Task: estimate the r2SCAN+rVV10 result for a substrate-free Hf0.5Zr0.5O2 film 5 cation layers thick, cut parallel to the (210) plane of the antipolar Pbca crystal (bare slab with cations ordered in alternating Hf and Zr planes, Miller indices for a 10.0 × 5.2 × 5.1 Å cell) (remark: not checked against measurements; the k-mesh can miss a band edge).
Answer: depth of the valence band maximum below the higher of the two surface vacuum levels 5.56 eV, ionisation potential referenced to the lower of the two faces' vacuum levels 5.37 eV, depth of the conduction band minimum below the higher of the two surface vacuum levels 1.97 eV, electron affinity Eea of the termination with the lower vacuum energy 1.78 eV and theoretical E_gap (counting any surface states) 3.59 eV

Q: What does r2SCAN+rVV10 give for a free-standing (100) film of 6 cation layers cut from polar orthorhombic (Pca21) HfO2 (polar axis c, at +1.5% biaxial strain, bare) (remark: the same calculation in HSE06 missed its lab check; it may have no barrier to the lower form; only metastable; the k-mesh can miss a band edge)?
A: The IP (bulk VBM, average of both sides) is 7.94 eV.

Q: What does one-shot HSE06 on r2SCAN+rVV10 orbitals and geometries give for an unsupported (111) nanosheet comprising 5 cationic layers of orthorhombic Pbcn-ZrO2 (indexed with a = 5.0 Å, b = 5.6 Å, c = 5.2 Å, coverage of 2 H2O per 48 Å² on each surface) (remark: this method missed its lab check; the Pbcn crystal isn't quite a minimum; it may have no barrier to the lower form; sensitive to the arrangement of H; only metastable; the k-mesh can miss a band edge)?
A: The IP (bulk VBM, average of both sides) is 8.36 eV.